With DFT-r2SCAN, we obtain for U2Ni3Al (P63/mmc) (uniaxially strained by +2.4% along [11-20], zero transverse strain) an electronic density of states near the Fermi level (within about 0.4 eV) of 1.179 states/eV per atom, a spin polarisation of the electronic states near the Fermi level of 16.50 % and a highest spin moment of any atom of 1.355 μ_B.

With DFT (LDA), we obtain for SrV2Al9 (P6/mmm) an electronic density of states near the Fermi level (within about 0.4 eV) of 0.508 states/eV per atom.